At the r2SCAN meta-GGA level, Sn<sub>2</sub>Pt<sub>3</sub>Ge<sub>2</sub> (space group C2/m, no. 12) shows a formation energy of -0.40 eV per atom.
According to r2SCAN meta-GGA, Sr2Zn2Sn (space group C2/m) has a formation energy of -0.43 eV per atom.
At the r²SCAN+U level, RbWF6 (space group P-1) shows a formation energy of -2.96 eV per atom. As measured, RbWF6 (phase not stated) has a formation enthalpy of -2236 kJ/mol (single crystal).
According to r²SCAN+rVV10, Pb<sub>5</sub>Li<sub>2</sub>Cl<sub>12</sub> (space group C2/m, no. 12) has a formation energy of -1.55 eV per atom.
At the r²SCAN+rVV10 level, KTl2BiI6 (space group R3) shows a formation energy of -0.79 eV per atom.
At the r2SCAN meta-GGA level, VNp<sub>2</sub>Tl<sub>3</sub>S<sub>6</sub> (space group C2/m, no. 12) shows a formation energy of -1.31 eV per atom.
At the r²SCAN+rVV10 level, CdMg<sub>2</sub>K<sub>3</sub>Cl<sub>9</sub> (space group P-3m1, no. 164) shows a formation energy of -2.09 eV per atom.
At the r2SCAN meta-GGA level, PdY<sub>2</sub>Si (space group Amm2, no. 38) shows a formation energy of -0.90 eV per atom.